Task: estimate the r²SCAN+U+rVV10 shifted to the HSE06 gap result for CuFeICl3 (P1, triclinic).
Answer: n(589 nm) at 18° from the b axis 3.03, refractive index n at 25° from [100] (λ = 589 nm) 3.17 and index of refraction at 589 nm for light polarized 56° from the c-axis 4.05

Q: What does r²SCAN shifted to the HSE06 gap + spin-orbit coupling give for K2CdI2F2 (I4/mmm, tetragonal)?
A: The ordinary refractive index at 589 nm is 1.79 and the refractive index nc at 589 nm is 1.98.

Task: estimate the r²SCAN+rVV10 shifted to the HSE06 gap result for C12H11Cl3N3Ru (P-1, triclinic).
Answer: index of refraction at 589 nm for light polarized 35° from the c-axis 1.82, n(589 nm) at 30° from the b axis 2.01 and refractive index n at 27° from [100] (λ = 589 nm) 2.09

Q: What does r²SCAN shifted to the HSE06 gap give for FrBrF2 (R-3m)?
A: The ordinary refractive index at 589 nm is 1.45 and the refractive index nc at 589 nm is 1.73.

Task: estimate the r²SCAN+U shifted to the HSE06 gap result for CrSbO4 (P21/c).
Answer: refractive index n at 32° from [100] (λ = 589 nm) 2.05, refractive index n along [010] at λ = 589 nm 2.05 and index of refraction at 589 nm for light polarized 55° from the c-axis 2.20

Q: What does r²SCAN shifted to the HSE06 gap give for CsYP2O7 (P21/c, monoclinic)?
A: The refractive index n at 22° from [100] (λ = 589 nm) is 1.58, the refractive index n along [010] at λ = 589 nm is 1.60 and the index of refraction at 589 nm for light polarized 37° from the c-axis is 1.60.

Q: What does r²SCAN+rVV10 shifted to the HSE06 gap give for Rb2CaThS4 (P2/m, monoclinic)?
A: The index of refraction at 589 nm for light polarized 35° from the c-axis is 2.12, the refractive index n along [010] at λ = 589 nm is 2.21 and the refractive index n at 18° from [100] (λ = 589 nm) is 2.23.

Q: What does r²SCAN+rVV10 shifted to the HSE06 gap give for RbSCN (Pnma, orthorhombic)?
A: The RI at 589 nm (along a) is 1.72, the refractive index n along [010] at λ = 589 nm is 1.50 and the refractive index nc at 589 nm is 1.79.

Q: What does r²SCAN shifted to the HSE06 gap + spin-orbit coupling give for Cs4CdBi2 (R-3m)?
A: The ordinary refractive index at 589 nm is 2.71 and the refractive index nc at 589 nm is 4.22.

Task: estimate the r²SCAN shifted to the HSE06 gap result for FrCu(SO4)2 (P-1).
Answer: n(589 nm) at 57° from the b axis 1.67, refractive index n at 39° from [100] (λ = 589 nm) 2.80 and n(589 nm) at 35° from the b axis 3.21

Q: What does r²SCAN shifted to the HSE06 gap give for NaLi2VS4 (I-42m, tetragonal)?
A: The ordinary refractive index at 589 nm is 2.56 and the refractive index nc at 589 nm is 2.60.

Task: estimate the r²SCAN+U shifted to the HSE06 gap result for KFeGe2O6 (C2/c, monoclinic).
Answer: index of refraction at 589 nm for light polarized 4° from the c-axis 1.84, refractive index n along [010] at λ = 589 nm 1.90 and refractive index (589 nm, nearly ⊥ bc plane) 1.92

Task: estimate the r²SCAN+rVV10 shifted to the HSE06 gap result for Bi2Sn3Te6 (R-3m).
Answer: ordinary refractive index at 589 nm 4.24 and refractive index nc at 589 nm 4.18

Q: What does r²SCAN shifted to the HSE06 gap + spin-orbit coupling give for BaSrPuO6 (P312, trigonal)?
A: The ordinary refractive index at 589 nm is 2.25 and the refractive index nc at 589 nm is 2.29.

Q: What does r²SCAN shifted to the HSE06 gap give for GdYCu2O2Se2 (P4mm, tetragonal)?
A: The ordinary refractive index at 589 nm is 2.85 and the refractive index nc at 589 nm is 2.71.

Q: What does r²SCAN+rVV10 shifted to the HSE06 gap give for C7H5KOS (C2/c, monoclinic)?
A: The refractive index n along [010] at λ = 589 nm is 1.72, the index of refraction at 589 nm for light polarized 3° from the c-axis is 1.94 and the refractive index (589 nm, nearly ⊥ bc plane) is 2.01.

Task: estimate the r²SCAN+rVV10 shifted to the HSE06 gap result for C11H16N2O4S (P21).
Answer: refractive index n at 13° from [100] (λ = 589 nm) 1.72, refractive index n along [010] at λ = 589 nm 1.73 and index of refraction at 589 nm for light polarized 27° from the c-axis 1.82

Q: What does r²SCAN+rVV10 shifted to the HSE06 gap give for CsRbNa2S2 (P4mm, tetragonal)?
A: The ordinary refractive index at 589 nm is 1.96 and the refractive index nc at 589 nm is 1.98.

Q: What does r²SCAN shifted to the HSE06 gap give for Nb2Ir2GaBi (I-42d, tetragonal)?
A: The ordinary refractive index at 589 nm is 6.24 and the refractive index nc at 589 nm is 6.09.

Q: What does r²SCAN shifted to the HSE06 gap give for Rb2Nb(IO3)6 (R-3, rhombohedral)?
A: The ordinary refractive index at 589 nm is 2.17 and the refractive index nc at 589 nm is 2.14.

Q: What does r²SCAN+rVV10 shifted to the HSE06 gap give for Ba2NpSe4 (Pbam, orthorhombic)?
A: The RI at 589 nm (along a) is 2.52, the refractive index n along [010] at λ = 589 nm is 2.63 and the refractive index nc at 589 nm is 2.65.

Task: estimate the r²SCAN+rVV10 shifted to the HSE06 gap result for KBaYBr6 (P-31c, trigonal).
Answer: ordinary refractive index at 589 nm 1.77 and refractive index nc at 589 nm 1.74

Task: estimate the r²SCAN shifted to the HSE06 gap result for NaBrO4·H2O (C2/c, monoclinic).
Answer: refractive index n at 46° from [100] (λ = 589 nm) 1.58, refractive index n along [010] at λ = 589 nm 1.60 and index of refraction at 589 nm for light polarized 24° from the c-axis 1.60

Task: estimate the r²SCAN shifted to the HSE06 gap result for KLaZrO4 (P-421m, tetragonal).
Answer: ordinary refractive index at 589 nm 1.91 and refractive index nc at 589 nm 1.98

Task: estimate the r²SCAN+U shifted to the HSE06 gap result for Ca4MnFe3Si10O30 (P1, triclinic).
Answer: n(589 nm) at 44° from the b axis 1.73, refractive index n at 40° from [100] (λ = 589 nm) 1.80 and index of refraction at 589 nm for light polarized 49° from the c-axis 1.81

Q: What does r²SCAN+rVV10 shifted to the HSE06 gap give for C5H9NO6P2S (P-1)?
A: The refractive index n at 43° from [100] (λ = 589 nm) is 1.62, the RI (λ = 589 nm, close to the ac-plane normal) is 1.80 and the index of refraction at 589 nm for light polarized 26° from the c-axis is 1.82.

Q: What does r²SCAN shifted to the HSE06 gap give for SrZn2N2 (P-3m1)?
A: The ordinary refractive index at 589 nm is 2.74 and the refractive index nc at 589 nm is 2.82.

Task: estimate the r²SCAN shifted to the HSE06 gap result for EuThSi2O7 (C2, monoclinic).
Answer: refractive index at 589 nm nearly normal to the ab plane 1.75, refractive index n along [010] at λ = 589 nm 1.83 and refractive index n at 4° from [100] (λ = 589 nm) 1.85

Task: estimate the r²SCAN+rVV10 shifted to the HSE06 gap result for TlPSe2S (Immm, orthorhombic).
Answer: RI at 589 nm (along a) 3.16, refractive index n along [010] at λ = 589 nm 2.70 and refractive index nc at 589 nm 2.99

Task: estimate the r²SCAN shifted to the HSE06 gap result for Mg2ScPN4 (Pmn21, orthorhombic).
Answer: RI at 589 nm (along a) 2.17, refractive index n along [010] at λ = 589 nm 2.15 and refractive index nc at 589 nm 2.18

Q: What does r²SCAN+rVV10 shifted to the HSE06 gap give for C4H6N3NaO6 (P21/c, monoclinic)?
A: The refractive index at 589 nm normal to the bc plane is 1.42, the refractive index nc at 589 nm is 1.74 and the refractive index n along [010] at λ = 589 nm is 1.76.

Q: What does r²SCAN+U shifted to the HSE06 gap give for Cr2TiO5 (C2/c, monoclinic)?
A: The index of refraction at 589 nm for light polarized 12° from the c-axis is 2.33, the refractive index n along [010] at λ = 589 nm is 2.45 and the refractive index n at 34° from [100] (λ = 589 nm) is 2.51.